Calculated properties

According to TASK, near-interfacial interstitial C in a stack of nitrided SiO2 on the polar faces of 4H-SiC (5.6 Å into the amorphous SiO2 from interface 2, the C face, (000-1), of 4H-SiC against nitrided SiO2, bonded to 2 O + 1 Si at charge +2, bonded to 1 O + 2 Si at charge -2) (remark: one site in one model; includes a wider rearrangement of the stack; not converged with the cell's size; the same calculation in HSE06 missed its lab check) has an effective correlation energy U (charge +1) of -1.48 eV.
At the DFT (r2SCAN) level, interstitial silicon near the interface of SiO2 on Si3N4 (d = 2.3 Å into a-Si3N4 (interface 1), coordination 2 N for charge +2 and 1 N + 3 Si for charge -2) (remark: one site in one model; its rebonding leaves an atom further out short of a bond; not converged with the cell's size; the same calculation in HSE06 missed its lab check) shows an effective correlation energy U (charge +1) of 1.85 eV.